First-principles data

With DFT-r2SCAN, we obtain for HfTi₃Mn₄ in P4/mmm a Hf 5d orbital occupancy per atom of 3.3, a centroid of the occupied Hf 5d PDOS (E_F = 0) of -2.14 eV, a Ti 3d orbital occupancy per atom of 2.9, a centroid of the occupied Ti 3d PDOS (E_F = 0) of -1.58 eV, a Mn 3d orbital occupancy per atom of 5.8 and a centroid of the occupied Mn 3d PDOS (E_F = 0) of -2.25 eV.